Calculated properties

Q: What does r²SCAN ΔSCF on r²SCAN+rVV10 geometries give for a Mo atom (in C10H26MoN3O; bonded to 3 N and O, and to O of the surface) of the adsorbed product of the step O-Mo(NtBu)2(NMe2)* + H2O → O-Mo(NtBu)(NHtBu)(NMe2)(OH)* (earlier: Mo(NtBu)2(NMe2)2 binds at O-H and loses NMe2 as HNMe2) on (101)-oriented α-cristobalite SiO$_{2}$ with a single-silanol surface concentration of 4.9 × 10¹⁴ cm⁻² (coverage 0.61 per nm²) (remark: its lab check passed, but had no case like this; its calibration, in a metal, may not carry over; the product may have lower forms; functionals disagree widely; less sure for a transition metal in a compound)?
A: The E$_{B}$(Mo 3d5/2) (adsorbate-free surface E$_{vac}$ = 0, calibrated to one experimental line) is 236.90 eV.

Task: estimate the PBEsol ΔSCF on r²SCAN+rVV10 geometries result for a surface Mo atom (bonded to O, H and 10 Mo; 1.2 Å below the adsorbate-free surface's top heavy atom) beside the adsorbed product of the step SiH3(NiPr2) → SiH3* + NiPr2* on O-covered Mo(110) (0.50 ML, threefold sites, 2×1) (coverage 0.89 per nm²) (remark: its lab check passed, but had no case like this; the product may have lower forms).
Answer: Mo 3d5/2 binding energy (referenced to the Fermi level, calibrated to one measured line) 227.94 eV and ΔBE(Mo 3d5/2) vs. the substrate peak 0.05 eV